| Formula | Symmetry | Method | Plasma energy [eV] | Root-mean-square Fermi velocity [×10⁵ m/s] | ρ0λ product [×10⁻¹⁶ Ω m²] | Smallest intraband plasma frequency [eV] | Drude plasma energy (maximum over directions) [eV] | ρλ product along the best axis [×10⁻¹⁶ Ω m²] |
|---|---|---|---|---|---|---|---|---|
| Pd6Sn2Te | P-62m | r2SCAN meta-GGA | 4.83 | 6.84 | 15.8 | 4.53 | 4.97 | 15.3 |
| Nb2WRh | P4/mmm | r2SCAN meta-GGA | 5.09 | 4.49 | 9.19 | 5.02 | 5.12 | 8.94 |
| Zr6MnCu | I4/mmm | r2SCAN meta-GGA | 3.60 | 3.59 | 14.3 | 3.03 | 3.86 | 12.6 |
| Ni₄PdAlP | P4/mmm, #123 | r2SCAN meta-GGA | 3.17 | 5.43 | 28.4 | 2.96 | 3.56 | 21.5 |
| La₂Ni₂Ga | Immm, #71 | r2SCAN meta-GGA | 3.46 | 3.66 | 15.8 | 3.37 | 3.52 | 14.1 |
| Y₆Ag₅Bi | Immm, #71 | r2SCAN meta-GGA | 2.60 | 3.01 | 23.7 | 2.42 | 2.82 | 21.6 |
| RuRh₆Zn | P4/mmm, #123 | r2SCAN meta-GGA | 5.53 | 4.19 | 7.28 | 3.91 | 6.18 | 5.84 |
| RhPd₅Zn₆ | Cmmm, #65 | r2SCAN meta-GGA | 5.75 | 8.31 | 13.5 | 5.32 | 6.32 | 10.7 |